DFT results

- CaYCuSe3 in Cmcm, electrons: HSE06 with spin–orbit coupling (PF/τ)_max (300 K) 4.4 ×10¹⁰ W/(m K² s), (PF/τ)_max (600 K) 12 ×10¹⁰ W/(m K² s), (PF/τ)_max (900 K) 22 ×10¹⁰ W/(m K² s)
- La2Zr2O7 (lanthanum zirconate) in No. 12: r2SCAN frequency of the strongest IR mode 500 cm^-1, band strength A of the most intense IR absorption 2548 km/mol, IR intensity summed over all modes 12121 km/mol, max. polar LO freq. 832 cm^-1
- BaFS2Sc in No. 123: r2SCAN with spin–orbit coupling thermopower S (undoped, a direction, 900 K) -249 μV/K, thermopower S (undoped, c direction, 900 K) -126 μV/K
- AsBBaO5 in No. 152, holes: r2SCAN with spin–orbit coupling (PF/τ)_max (300 K) 16 ×10¹⁰ W/(m K² s), (PF/τ)_max (600 K) 21 ×10¹⁰ W/(m K² s), (PF/τ)_max (900 K) 23 ×10¹⁰ W/(m K² s)